First-principles data

IrFe3Zr2 (space group R-3m, rhombohedral) | r²SCAN | Im ε_inter at ħω = 3 eV: 18 | Im ε_inter at ħω = 5 eV: 10
YScPdZn (space group F-43m) | r²SCAN | Im ε_inter at ħω = 3 eV: 4.2 | Im ε_inter at ħω = 5 eV: 8.8
MgZr3NiIr2Al2 (space group Amm2) | r²SCAN | Im ε_inter at ħω = 0.5 eV: 94 | Im ε_inter at ħω = 0.75 eV: 35 | Im ε_inter at ħω = 1 eV: 31 | Im ε_inter at ħω = 1.25 eV: 32 | Im ε_inter at ħω = 1.5 eV: 30 | Im ε_inter at ħω = 2 eV: 26
Sn2Pd2Sr (space group I4/mmm, tetragonal) | r²SCAN | Im ε_inter at ħω = 0.5 eV: 38 | Im ε_inter at ħω = 0.75 eV: 18 | Im ε_inter at ħω = 1 eV: 16 | Im ε_inter at ħω = 1.25 eV: 14 | Im ε_inter at ħω = 1.5 eV: 12 | Im ε_inter at ħω = 2 eV: 6.8
AuSi (space group C2/m, monoclinic) | r²SCAN | Im ε_inter at ħω = 0.5 eV: 8.5 | Im ε_inter at ħω = 0.75 eV: 16 | Im ε_inter at ħω = 1 eV: 16 | Im ε_inter at ħω = 1.25 eV: 14 | Im ε_inter at ħω = 1.5 eV: 13 | Im ε_inter at ħω = 2 eV: 17
AlPtRh6 (space group C2/m, monoclinic) | r²SCAN | Im ε_inter at ħω = 3 eV: 15 | Im ε_inter at ħω = 5 eV: 5.1
Pt4Mg (space group I4/m, tetragonal) | r²SCAN | Im ε_inter at ħω = 0.5 eV: 76 | Im ε_inter at ħω = 0.75 eV: 57 | Im ε_inter at ħω = 1 eV: 42 | Im ε_inter at ħω = 1.25 eV: 42 | Im ε_inter at ħω = 1.5 eV: 43 | Im ε_inter at ħω = 2 eV: 34
RhLa4Se2S (space group P2/m, monoclinic) | r2SCAN+rVV10 | Im ε_inter at ħω = 3 eV: 7.5 | Im ε_inter at ħω = 5 eV: 8.1